First-principles data

Crystal & Space group & System & Method & Remark & Substitution energy [eV] \\
\hline
SnSi$_2$Ge$_3$ & P$\bar{4}$m2, no. 115 & C$_{Ge}$ (site 2 of 4), 1 out of 12 & r²SCAN & - & 1.90 \\
MgO2 & Pa-3 & Al substituting for Mg, 1 in 16 & MACE-MPA-0 (machine-learned potential) & - & -1.61 \\
Ir$_3$Si & I4/mcm, no. 140 & Rh$_{Ir}$ (13-fold site), 1 out of 24 & GGA-PBEsol & - & -0.16 \\
LaPdSi & P6$_3$/mmc, no. 194 & As$_{Si}$, 1 out of 8 & optPBE-vdW & - & -1.08 \\
Ti$_{12}$AgZn$_3$ & P4/mmm, no. 123 & Cu$_{Zn}$ (site 2 of 2), 1 out of 6 & SevenNet-l3i5 (machine-learned potential) & - & 0.46 \\
Sn$_5$Ge$_{11}$ & Pm, no. 6 & Si$_{Sn}$ (site 5 of 5), 1 out of 10 & r²SCAN & - & -0.13 \\
rhombohedral BaBiO$_3$ & - & Co$_{Bi}$ (site 2 of 2), 1 out of 6 & r²SCAN & doubtful & 0.78 \\
La2Cu2O5 & Pbam & Na substituting for La, 1 in 8 & GGA-PBEsol & doubtful & 4.92 \\
MgLa$_3$AlS$_7$ & P6$_3$, no. 173 & P$_{S}$ (site 3 of 3), 1 out of 14 & GAM & doubtful: it includes the strain energy of another functional's geometry & 3.01 \\
chalcopyrite CdGeAs2 & I-42d & Nb substituting for Cd, 1 in 10 & GGA-PBEsol & - & 1.60 \\
In$_3$Te$_4$ & R$\bar{3}$m, no. 166 & B$_{Te}$ (3-fold site), 1 out of 16 & HSE06+D3(BJ) & - & 3.79 \\
Sc$_4$GeTe$_3$ & Cmmm, no. 65 & As$_{Ge}$, 1 out of 4 & MACE-MPA-0 (machine-learned potential) & - & -0.90 \\
Pt$_2$S$_3$ & C2/m, no. 12 & B$_{S}$ (site 3 of 3), 1 out of 18 & r2SCAN+D3(BJ) & - & 1.15 \\
TaZn$_3$ & P4/mmm, no. 123 & W$_{Ta}$, 1 out of 8 & BEEF-vdW & doubtful: it includes the strain energy of another functional's geometry & 0.90 \\
HfTaMn2 & P4/mmm & Sc substituting for Hf, 1 in 8 & MACE-MPA-0 (machine-learned potential) & - & 0.55 \\
A15 V$_3$Ir & - & Zn$_{Ir}$, 1 out of 8 & GGA-PBEsol & - & 2.03 \\
CaRhZn & C2/m, no. 12 & Ag$_{Zn}$, 1 out of 12 & rev-vdW-DF2 & doubtful: it includes the strain energy of another functional's geometry & 0.55 \\
AlB2PAs2 & Imm2 & S substituting for As, 1 in 18 & HSE & - & 1.35 \\
TiCo$_2$Al & P4/mmm, no. 123 & Nb$_{Ti}$, 1 out of 8 & r²SCAN & - & 0.88 \\
WMoSi$_4$C$_6$ & P3m1, no. 156 & Al$_{Si}$ (site 1 of 4), 1 out of 16 & GGA-PBEsol & - & 0.68 \\
RbVN2 & Fd-3m & As substituting for N, 1 in 16 & SOGGA & doubtful: the cell's symmetry or starting geometry may have kept it from a lower structure & 2.10 \\
Ca$_3$Pt$_2$Ga$_4$ & C2/m, no. 12 & Au$_{Pt}$, 1 out of 6 & r²SCAN & - & 0.68 \\
MgTiIrPt & I$\bar{4}$m2, no. 119 & Ni$_{Pt}$, 1 out of 8 & MACE-MPA-0 (machine-learned potential) & - & 1.19 \\
Rb2MnSe2 & Ibam & K substituting for Rb, 1 in 12 & HSE & not the ground state & 0.01 \\
Cu2HgSnS4 & I-42m & Mg substituting for Cu, 1 in 8 & GAM & doubtful: it includes the strain energy of another functional's geometry & -1.04 \\
Sr$_2$SnF$_8$ & C2/m, no. 12 & Ge$_{Sn}$, 1 out of 4 & PET-OMat-S (machine-learned potential) & - & 0.22 \\
BaBi3 & Pm-3m & Sb substituting for Bi, 1 in 24 & rev-vdW-DF2 & doubtful: it includes the strain energy of another functional's geometry & 0.05 \\
chalcopyrite CuAlTe$_2$ & - & Cr$_{Cu}$, 1 out of 8 & SevenNet-0 (machine-learned potential) & - & 0.99 \\
antiperovskite La$_3$InO & Pm$\bar{3}$m, no. 221 & Bi$_{In}$, 1 out of 8 & GGA-PBEsol & doubtful & -0.61 \\
Nb$_{14}$VSn & P4/mmm, no. 123 & Ta$_{Nb}$ (site 3 of 5), 1 out of 28 & optB86b-vdW & doubtful: it includes the strain energy of another functional's geometry & 0.04 \\
CsKPdH$_4$ & I$\bar{4}$m2, no. 119 & Sr$_{Cs}$, 1 out of 4 & r²SCAN & - & -0.70 \\
La$_2$H$_2$Cl$_3$I & P3m1, no. 156 & Br$_{Cl}$ (site 2 of 3), 1 out of 12 & r2SCAN+D4 & - & 0.38 \\